Crystal	Space group	Case	Theory	Remark	Result
Ca-doped wurtzite ZnO with Ca on 25% of cation sites	-	(0001) film, biaxial strain ε = -2%, one quasi-random cation arrangement in a Zn36Ca12O48 cell	DFT (PBEsol)	the same calculation in r2SCAN+rVV10 missed its lab check	high-frequency dielectric constant perpendicular to the c axis 4.36; ε∞ (E ∥ c) 4.46
cubic In2O3 (space group Ia-3) in which Ti replaces 1.56% of the In atoms (4.8×10²⁰ cm⁻³)	-	ordered array of neutral impurities, 6 nearest-neighbor O, pure host's r2SCAN lattice, local symmetry 2, spin-orbit coupling neglected	LAK on r2SCAN geometries	not checked against measurements; another form is close in energy, and other methods may prefer it	electron Fermi energy referenced to the conduction band edge 0.791 eV
the aqueous cleavage of the Si-N bond of SiF3-NHSiH3 (a cluster model of silicon nitride) by F⁻	-	2 further explicit waters, etchant at 1 mol/L, associative path	ωB97M-V/SMD//B3LYP-D4	this method missed its lab check	electronic energy of the reactant complex relative to the isolated reactants -35.4 kJ mol⁻¹; electronic energy of the first transition state (Si-F bond formation) relative to the separated reactants -33.9 kJ mol⁻¹; ΔE_elec of the first intermediate (adduct) vs. separated reactants -111.4 kJ mol⁻¹; ΔEel(TS2, Si–O formation) vs. separated reactants -82.7 kJ mol⁻¹; electronic energy of the second intermediate (adduct) relative to the isolated reactants -88.1 kJ mol⁻¹; electronic energy of TS3 (2 H transfers) relative to the separated reactants -64.0 kJ mol⁻¹
SiH4(ads) → SiH3(ads) + H(ads) on TaSi2(10-12) (Si termination, F precoverage 19.6 nm⁻²)	-	slab area 1.53 × 10⁻¹⁴ cm² per cell	r2SCAN+rVV10//rev-vdW-DF2	the same calculation in rev-vdW-DF2 missed its lab check on clean surfaces' barriers; the layer has a lower arrangement that the search missed; the surface itself rearranges; may include a further rebuilding of the surface; only an estimate, as no saddle converged; a reactant or product has no intact minimum; it binds differently on the clean surface	ETS(covered) − ETS(clean), both relative to the gas phase 3.05 eV
4H-carborundum	-	S on the C site neighboring S on the C site (S(C)–S(C)), 4H polytype, charge +1, spin 1/2, on the hexagonal site of C and the quasi-cubic site of C, about Cs symmetry, nucleus: C with 4 Si at 1.88 to 1.89 Å, 3.56 Å from the atom with the most spin, mean of 2 alike	hybrid DFT (HSE06)	-	isotropic HFCC for ¹³C 26.2 MHz; dipolar ¹³C hyperfine coupling constant T (A∥ = a_iso + 2T) 0.24 MHz; net unpaired spin inside the atomic Voronoi polyhedron 0.005 electrons; net s-electron spin within the atom's projector augmented-wave sphere 0.004 electrons
clean rutile TiO2(110) slab	-	ordered monolayer of the phosphonic acid C10H6F17O3P (R-PO(OH)2 → RPO3H* + H*, R = 1H,1H,2H,2H-perfluorodecyl, H* on a surface anion), 2.61 molecules/nm², 1 per cell	BEEF-vdW on rev-vdW-DF2 geometries	this kind of calculation missed its lab check; sensitive to the slab's thickness; such changes were mostly too negative	ΔΦ (vacuum level shift, no band bending) 0.33 eV
the reaction Ru(cyclo[CH2CHCHCHCHCH])(CO)3* → Ru(CO)3* + cyclo[CH2CHCHCHCHCH]* on Ru(10-11)	-	-	r2SCAN+rVV10//rev-vdW-DF2	this method puts whole depositions too far uphill; an adsorbate's ring lies on the surface, and has nearly left its metal; a ligand is bound by another atom than usual	ΔEr (each adsorbed species calculated separately) -0.20 eV
clean GaN(10-10) surface	-	ordered monolayer of the phosphonic acid C18H39O3P (R-PO(OH)2 → RPO3H* + H*, R = octadecyl, H* on a surface anion), 4.06 molecules/nm², 2 per cell	rev-vdW-DF2	this kind of calculation missed its lab check; protons moved, so the layer isn't quite the equation's product	monolayer thickness (top atom of the uncoated surface to top atom of the molecules, excluding H) 19.2 Å
β-Si3N4(0001) functionalized with NH2 at 6.0/nm² and NH at 6.0/nm²	-	band of the scissor of NH2 bonded to Si (one mode per cell) at the reacting site before the step N-HfCl2(NH2)* + NH3 → N-HfCl(NH2)2* + HCl (earlier: HfCl4 binds at N-H and loses Cl as HCl, then NH3 replaces the grafted group's Cl with NH2, releasing HCl), computational cell 1.5 nm² in area	DFT (PBEsol)	such values missed their lab check in r2SCAN+rVV10	wave number (harmonic) 1535 cm⁻¹
the reaction SiH4* → SiH3* + H* on Co/Si-terminated CoSi(100) precovered with 2.6 acac per nm²	-	1.56 nm² cell, acac: acetylacetonate	harmonic transition-state theory on optB88-vdW//rev-vdW-DF2	the same calculation in rev-vdW-DF2 missed its lab check on clean surfaces' barriers; the barrier may be too high, as the path starts above the reactants' lowest state	log10 of the forward rate constant in s⁻¹ at 200 °C 6.9; log10 of the forward rate constant in s⁻¹ at 300 °C 7.9; log10 of the forward rate constant in s⁻¹ at 400 °C 8.6; log10 of the reverse rate constant in s⁻¹ at 300 °C, per site at unit coverages 13.1
saddle point of the gas-phase Co(CH2CHCH2)(CO)3 + (CH3)2NNH2 → Co(CH3N(CH3)NH)(CO)3 + CH3CHCH2 protolysis step	-	singlet-state reaction	ωB97X-D3(BJ)	-	imaginary frequency ν‡ (absolute value) 1488 cm⁻¹; net charge of the first reactant fragment from Hirshfeld population analysis -0.06 e
Co(0001) clean surface	-	reaction Ti(NMe2)4 → Ti(NMe2)3* + NMe2* (dissociative adsorption), slab model with a 0.84 nm² lateral cell	transition-state theory on r2SCAN+rVV10	this method missed its lab check on barriers; crowded by its periodic images	log10[k(100 °C)/s⁻¹], starting from the adsorbed state 6.2; log10[k(200 °C)/s⁻¹], starting from the adsorbed state 7.7; log10[k(300 °C)/s⁻¹], starting from the adsorbed state 8.6; log10[k(400 °C)/s⁻¹], starting from the adsorbed state 9.3
amorphous Ta2O5	-	reaction Ta-O + H2S → Ta-SH + H-O of one molecule with one Ta-O bond, at one 2.01 Å bond picked for a low transition state, with the attacked Ta bonded to 5 O, and the leaving O to 3 Ta at angles of 100° and 141° to the bond	rev-vdW-DF2 on r2SCAN+rVV10 geometries	the same calculation in r2SCAN+rVV10 missed its lab check on reaction energies; a learned potential made the glass; the search is unsure in glasses with a metal; the attacked bond doesn't fully break; the product is barely a minimum	energy of reaction from the separated gas molecule and glass, negative when energetically favored 0.80 eV
additional Ti atom in organosilicate glass (SiCOH) with a 25% fraction of CH2 bridging groups	-	charge state 0, averaged over the lowest-energy site in each cell	PBEsol on r2SCAN geometries	not checked against measurements; the glass is a bond-switching model	E_sol vs. bulk Ti 2.78 eV; E_sol (ref. free Ti atom) -3.05 eV
corundum (aluminium oxide)	-	Zn on the Al site neighboring Hf on the Al site (Zn(Al)–Hf(Al)), charge -1, spin 1/2, about C1 symmetry, nucleus: Al with 6 O at 1.78 to 2.01 Å, 3.63 Å from the atom with the most spin	r2SCAN on HSE06 geometries	the isotropic part lacks core polarization	²⁷Al isotropic hyperfine coupling constant 38.7 MHz; axial part b of the aluminum-27 hyperfine interaction (A∥ = A_iso + 2b) 1.37 MHz
hydroxylated (010) surface of β-Ga2O3 with terminal and bridging OH densities of 5.8 and 5.8 nm⁻², respectively	-	reaction O-ZnCl* + H2O → O-Zn(OH)* + HCl (co-reactant's ligand exchange; following O-H* + ZnCl2 → O-ZnCl* + HCl; the grafted Zn is bonded to one O and two OH of the surface), slab model with a 1.37 nm² lateral cell	r2SCAN+rVV10	this method missed its lab check on barriers; the barrier may be largely the molecule's release from another site; the reference surface relaxed to a lower form	transition-state energy relative to the adsorbed state 1.53 eV; ETS − E(separated reactants) 0.65 eV; reverse activation barrier measured from the adsorbed final state 0.00 eV; energetic span of the reaction path, desorption included (largest rise from any state to a later one) 1.80 eV
[WOF3(OH)(H2O)]⁻ dissolved in water	-	distorted octahedron, spin multiplicity 2	ωB97M-V/SMD//B3LYP-D4 with no outer waters	-	W IAO atomic charge 2.00 e; ⟨q_IAO⟩ of the F ligands -0.63 e; q_IAO(H2O ligand) 0.12 e; oxo ligand charge (IAO) -0.71 e; IAO charge on the hydroxide ligand -0.51 e; IAO partial charge of the most positively charged hydrogen atom 0.431 e
amorphous In-Zn oxide (In:Zn = 2:1)	-	Zn atom (neighbours O at 1.93, 2.04 and 2.11 Å; H at 1.70 Å; nearest metal Zn at 2.73 Å; 1.7 Å from the defect) at an O vacancy holding one H (charge +1; as H on metal; the missing O was bonded to 1 In and 2 Zn; nearest metals Zn at 1.9 Å, In at 1.9 Å, Zn at 2.4 Å, In at 3.4 Å and In at 3.5 Å)	LAK ΔSCF on r2SCAN geometries	not checked against measurements; a learned potential made the glass; without the cell's charged background, about 0.2 eV higher per unit of positive charge	Zn 2p core-level binding energy shift relative to the Zn average in the defect-free film 0.87 eV
clean NiAl(110) surface	-	ordered monolayer of the phosphonic acid C4H11O3P (R-PO(OH)2 → RPO3* + H2, R = butyl), 3.46 molecules/nm², 2 per cell	rev-vdW-DF2	not checked against measurements; the molecules pull a cation off the surface, and may etch it	energy change per molecule on reaction of the gas with the uncoated surface (negative if energy is released) -3.15 eV; reaction energy per unit area relative to the uncoated surface and gas-phase molecules (negative = favorable) -10.9 eV/nm²
Al (aluminium)	Fm-3m	Si_Al-O_i pair, 108-site supercell, pair separation 4.41 Å, 1 common host neighbor, O coordinated by 4 Al	RPBE on rescaled r2SCAN geometries	not checked against measurements	binding energy Eb (positive values indicate an attractive interaction) -0.006 eV
amorphous In-Ga-Zn-O (In:Ga:Zn = 3:2:1)	-	Ga atom (with a share of the trapped electrons; neighbours O at 1.87, 1.91 and 1.98 Å; nearest metal In at 2.68 Å; 1.53 Å from the defect) at an O vacancy (charge 0; the missing O was bonded to 2 In, 1 Ga and 1 Zn; nearest metals Ga at 1.5 Å, In at 2.1 Å, In at 2.6 Å, Zn at 2.9 Å and Zn at 3.0 Å)	LAK ΔSCF on r2SCAN geometries	not checked against measurements; a learned potential made the glass	Ga 2p core-level binding energy shift relative to the Ga average in the defect-free film -0.56 eV
clean c(4×4)α-reconstructed GaAs(001) surface	-	reaction AsH2C(CH3)3(g) → AsHC(CH3)3* + H* (dissociative adsorption; AsHC(CH3)3 goes to the Ga atom and H to the As atom) at the two atoms of one dimer (bare Ga and bare As), for the centre dimer of a block in a cell of 1.28 nm²	r2SCAN+rVV10	-	d(As-Ga) of the new bond, product 2.42 Å; d(H-As) of the new bond, product 1.51 Å
the reaction SiI3CH2CHCH2* → SiI2CH2CHCH2* + I* on Ni/Si-terminated NiSi(010) (axes b < a < c)	-	-	optB88-vdW//rev-vdW-DF2	not checked against measurements	ΔEr (each adsorbed species calculated separately) -1.58 eV
cleavage of adsorbed cyclo[CH(SiH3)CHCHCHCH] into adsorbed cyclopentadienyl and adsorbed SiH3 on the Si-terminated Mo5Si3(110) surface	-	-	optB88-vdW//rev-vdW-DF2	the same calculation in rev-vdW-DF2 missed its lab check; it probably has a faster way to split	reaction barrier measured from the adsorbed reactant 1.17 eV; apparent activation energy relative to the gas-phase reactant -0.47 eV
α-AlF3(01-12) at the hexacoordinated surface site	-	ligand transfer F* + AlCl(CH3)2 → Cl* + AlF(CH3)2, which hands Cl to a top Al atom (originally bonded to 6 F; already with 1 Cl in place of as many F), periodic surface cell, 1.92 nm² in area	ωB97M-V//r2SCAN+rVV10	not checked against measurements	adsorption energy before reaction (negative if bound) -2.19 eV
ZrN (zirconium mononitride)	Fm-3m	Ga diffusing by the vacancy mechanism, on the N sublattice, in a pair with one N vacancy	DFT (r2SCAN)	-	Bader charge on Ga at the saddle point -1.10 e; Ga magnetic moment at the saddle point 0 μ_B; relaxation volume at the saddle point 20.5 Å3; shortest Ga-N interatomic distance at the saddle point 1.99 Å; shortest Ga-Zr interatomic distance at the saddle point 2.46 Å
Sb2Te3	-	recoiling Te atom, tetradymite structure, bonded to 3 Sb, 140-atom cell at 0 K, at r2SCAN+rVV10's lattice, kicked about 3° off [10-10], 64° from pointing at a bonded neighbour, on a line that passes 1.8 Å from the Sb atom 4.9 Å ahead	r2SCAN molecular dynamics	not checked against measurements	threshold displacement energy for any permanent damage 7.93 eV; threshold displacement energy for Frenkel pair formation (not necessarily involving the struck atom) 7.93 eV
clean AlN(10-10) surface	-	ordered monolayer of the carboxylic acid C19H38O2 (R-COOH → RCOO* + H*, R = octadecyl, H* on a surface anion), 3.24 molecules/nm², 1 per cell	optB88-vdW on rev-vdW-DF2 geometries	this kind of calculation missed its lab check; such changes were mostly too negative	ΔΦ (vacuum level shift, no band bending) -1.49 eV
c-C(CH3)(SiCl3)CHCHCHCH adsorbed on HfSi(210) with Si termination (cell axes b < c < a)	-	-	rev-vdW-DF2	this method missed its lab check	chemisorption or physisorption energy (negative if bound) -1.22 eV; E_f (vs. CH4(g), SiH4(g), HCl(g), H2(g)) 2.81 eV
Ni2Si (dinickel silicide)	Pnma	Fe diffusing by the vacancy mechanism, substitutional on the Ni site, paired with a Ni vacancy, b < a < c setting	DFT (r2SCAN)	-	Bader charge on Fe at the saddle point -0.05 e; Fe magnetic moment at the saddle point 1.78 μ_B; relaxation volume at the saddle point -1.0 Å3; shortest Fe-Si interatomic distance at the saddle point 2.29 Å; shortest Fe-Ni interatomic distance at the saddle point 2.57 Å
monoclinic zirconium oxide	-	vanadium on the Zr site, overall spin moment 1 μB when the defect charge is 0, 2 μB when it is -1	HISS	the carrier changes its orbital on the way; the host also self-traps holes; such barriers missed their lab check, and real ones can be far lower	Marcus activation energy for hole capture by the defect in charge state -1 0.26 eV
amorphous In-Ga-Zn-O (In:Ga:Zn = 10:1:1)	-	O atom (bonded to 3 In and 1 Zn; 3.32 Å from the defect) at an O vacancy holding two H (charge +2; as one H on metal and a hydroxyl; the missing O was bonded to 2 Ga and 1 Zn; nearest metals Ga at 1.8 Å, Zn at 1.9 Å, Ga at 2.8 Å, Ga at 3.2 Å and In at 3.5 Å)	DFT (r2SCAN)	such values missed their lab check; a learned potential made the glass	¹⁷O quadrupole coupling constant (C_Q) 2.59 MHz; quadrupolar asymmetry parameter ηQ 0.75